DFT results

## CaZrO (P3m1)
r2SCAN results
remark: the magnetic order is undecided
net moment: 0.0 μB/atom

## B2 TiZn (Pm-3m)
PBEsol results
net moment: 0.0 μB/atom

## Mg10MnBi6Te2 (Pm)
r2SCAN+rVV10 results
net moment: 0.0 μB/atom

## Zr3Se5 (Fddd)
r2SCAN+rVV10 results
net moment: 0.0 μB/atom

## La2SiN2S2 (C2221)
r2SCAN+rVV10 results
remark: the magnetic order is undecided
net moment: 0.0 μB/atom

## Nb5B3 (P63/mmc)
r2SCAN results
net moment: 0.0 μB/atom

## Ba4MnFeTa2O12 (P42/mmc)
r2SCAN results
net moment: 0.0 μB/atom

## K5TbCu8F32 (P422)
HSE06 results
remark: 4f moments left out
net moment: 0.0 μB/atom

## TiP2 (P4/nmm)
r2SCAN+rVV10 results
net moment: 0.0 μB/atom

## Cd4MnFe4Al6S20 (R-3m)
r2SCAN results
remark: the magnetic order is undecided
net moment: 0.1 μB/atom

## Ca2CoFe2N3 (C2/m)
r2SCAN results
net moment: 0.0 μB/atom

## CaTaCu2As3 (C2)
r2SCAN results
net moment: 0.0 μB/atom

## Sr4Ni2O7 (Cmce)
r2SCAN+U results
remark: the magnetic order is undecided
net moment: 0.2 μB/atom

## MgGaAt5 (P-1)
r2SCAN+rVV10 results
net moment: 0.0 μB/atom

## GeSi2N4 (P-3)
r2SCAN results
net moment: 0.0 μB/atom

## FeCoGe2 (P-31m)
r2SCAN results
remark: the magnetic order is undecided
net moment: 0.0 μB/atom